First-principles data

Au<sub>3</sub>Zn intermetallic in Cmce, no. 64 / r2SCAN meta-GGA / Au 5d electron count per atom (filled states): 9.8 / DOS-weighted average of E − E<sub>F</sub> over occupied Au 5d states: -4.75 eV / Zn 3d electron count per atom (filled states): 10 / DOS-weighted average of E − E<sub>F</sub> over occupied Zn 3d states: -7.78 eV
BaPt3GeP in Cmcm / r2SCAN meta-GGA / bare intraband plasma frequency ħω_p: 3.32 eV / minimum Drude plasma frequency over polarization directions: 2.52 eV / lowest plasmon frequency: 11.76 eV / total solar absorptance of an opaque surface: 53 % / luminous transmittance of a 10 nm thick film: 30 % / hyperbolic bandwidth: 0.00 eV
YPd2GeSi in P4/nmm / r2SCAN meta-GGA / average volume per atom: 17.7 A^3/atom
Y4RuIr3 in P4/mmm / r2SCAN meta-GGA / bulk modulus: 135 GPa